Task: estimate the vdW-DF-cx result for a (111)-oriented surface of MnIr₃ [Pm3̄m, No. 221] (thickness t = 4.4 Å).
Answer: magnetic moment per atom 0.85 μB/atom

Q: What does DFT (PBEsol) give for a (001)-oriented surface of YNiO₃ [Pnma, No. 62] (thickness t = 7.7 Å) (remark: doubtful: the gap is so narrow that the bands may be crossed or inverted)?
A: The calculated VBM–CBM gap is 0.04 eV.

Task: estimate the DFT (LDA) result for the neutral point defect Nᵢ in ordered LaAgSi₀.₅Sn₀.₅ [P3m1, No. 156] (cell size N_atoms = 24).
Answer: average DOS within approximately ±0.4 eV of the Fermi level 0.352 states/eV per atom

Task: estimate the DFT (r2SCAN) result for Ca₂AgGaSe₄ [I4̄2m, No. 121].
Answer: conduction-band effective mass 0.23 mₑ